Computed values

When gallium on the germanium site in ZnGa₂GeN₄ (No. 121) (μ_i fixed by the host's decomposition phases) is calculated with r2SCAN with HSE06 band edges (remark: further charges may be stable), the formation energy with Fermi level in mid gap is 1.26 eV.

When fluorine substituting for selenium in InSbSe (No. 8) (2a (0.89, 0, 0.22), allowed μ_i giving the lowest defect ΔH_f) is calculated with r2SCAN+rVV10 with HSE06 band edges (remark: further charges may be stable), the formation energy with Fermi level in mid gap is 1.21 eV.